Crystal; System; Method; Remark; ⁸⁹Y isotropic hyperfine coupling constant [MHz]; ⁸⁹Y dipolar hyperfine coupling constant T (A∥ = A_iso + 2T) [MHz]
cubic Y2O3; Ge–vacancy defect pair (Ge_{Y}–V_{O}), charge 0, spin 1/2, on the Y site with 6 O at a mean 2.28 Å, about C1 symmetry, nucleus: Y with 5 O at 2.16 to 2.35 Å, 3.68 Å from the atom with the most spin; HSE06; "this charge is never the stable one; the isotropic part lacks core polarization"; -11.7; -2.01